PET-OMat-S (machine-learned potential) predicts that the strontium rhodium silicide SrRh2Si2 (#139) has a C44 of 70.33 GPa, a highest Γ-point phonon frequency of the simulation cell of 342.4 cm^-1, a Poisson's ratio (Hill) of 0.193, a longitudinal sound velocity v_l (polycrystalline) of 5.036 km s⁻¹, a polycrystalline shear wave velocity of 3.107 km s⁻¹ and a Debye characteristic temperature from elastic data of 387.6 K.